Simulation summary

At the DFT-PBEsol level, trigonal Al2 B3 N6 Sc1 (space group P31m, no. 157) (remark: doubtful: the cell and its end members may not have kept one structure) shows an excess enthalpy over a mechanical mixture of P3m1 AlBN2 and P3m1 ScBN2 of 10.96 meV/atom.